Computed values

trigonal hafnium platinum sulfide HfPtS$_{4}$ [P$\bar{3}$m1] (biaxially strained by -1% in the (0001) plane) was studied in r2SCAN+D3(BJ) (remark: without LO-TO splitting), where its highest Γ-point phonon frequency equals 348 cm⁻¹. orthorhombic SiHF$_{3}$ [Cmc2$_{1}$] (external pressure of 6 GPa) was studied in r2SCAN+D3(BJ), where its atomic volume equals 10 Å³/atom. Mg4Zn3O7 [I4/mmm] was studied in AM05, where its hole eff. mass (directional harmonic avg.) equals 0.832 m0. hexagonal zirconium selenide Zr$_{2}$Se [P6$_{3}$/mmc] was studied in HISS, where its near-Fermi-level density of states (DOS, window half-width ≈ 0.2 eV) equals 0.382 states/eV per atom. Within DFT (r2SCAN), Mg4CuGa [I422] (-1.5% biaxial strain in the (100) plane) is found to have a length of lattice vector c of 5.096 Å, a density of 3.415 g/cm³, an average distance from each atom to its closest neighbor of 2.709 Å, a shortest Cu–X distance (X in the first shell) of 2.548 Å, a distance from Cu to its farthest first-shell neighbor of 2.804 Å and a lattice strain perpendicular to the (100) planes of 2.029 %. orthorhombic titanium niobium silicide TiNbSi$_{2}$ [Pmc2$_{1}$] was studied in PET-OMat-S (machine-learned potential), where its Voigt–Reuss–Hill shear modulus equals 104.0 GPa, its VRH Young's modulus equals 258.1 GPa, its Hill-averaged Poisson ratio equals 0.241, its longitudinal wave velocity of the polycrystalline aggregate equals 7.531 km/s, its aggregate shear-wave velocity V$_{S}$ equals 4.401 km/s and its elastic Debye temperature θ$_{D}$ equals 586.3 K. orthorhombic SiC [Cmmm] (external pressure of 9 GPa) was studied in PET-MAD-S 1.6+D3(BJ) (machine-learned potential) (remark: doubtful: it relaxed to a cell whose proportions differ from the given one's by over 8%), where its wavenumber of the lowest-lying optical phonon at the Brillouin zone centre (negative if imaginary) equals 268.3 cm⁻¹. Within hybrid DFT (HSE06), hawleyite (CdS) (+2.4% axial strain in the [111] direction) is found to have a calculated electronic band gap of 1.7 eV. In the lab, unstrained CdS (cubic, F-43m) shows a band gap of 2.5 eV (direct). rhombohedral lead mercury tin sulfide Pb$_{3}$HgSnS$_{5}$ [R3m] was studied in hybrid DFT (HSE06), where its density equals 7.340 g/cm³, its average distance from each atom to its closest neighbor equals 2.887 Å, its length of lattice vector a equals 4.142 Å, its length of lattice vector c equals 50.30 Å and its Hg-site bond length averaged over the 6 nearest neighbours equals 2.806 Å. Within PET-OMAD-S (machine-learned potential), tetragonal calcium gold platinum germanide CaAuPtGe$_{2}$ [I$\bar{4}$m2] is found to have a heat of formation of -0.6 eV/atom. FrAuS [Cmcm] was studied in DD-r2SCANH, where its calculated electronic band gap equals 3.1 eV. Within DFT (PBEsol), cubic NbNi$_{2}$Ga intermetallic [Fm$\bar{3}$m] (at the lattice parameters of VNi$_{2}$Ga) (remark: without LO-TO splitting) is found to have a highest Γ-point phonon frequency of 242 cm⁻¹.